Simulation summary

Ti3Ir2PdGaAl2 in Amm2 | SevenNet-l3i5 (machine-learned potential) | volume per atom 15 Å³/atom